Calculated properties

compound	space group	system	method	result
O4 Ru1 Ti1(100) slab	Cmmm	12.9 Å slab	SevenNet-l3i5 (machine-learned potential)	surface formation energy 0.96 J/m²
ordered Be5Zn0.5Cd0.5O6	P1	-	MACE-MPA-0 (machine-learned potential)	bulk modulus B0 172 GPa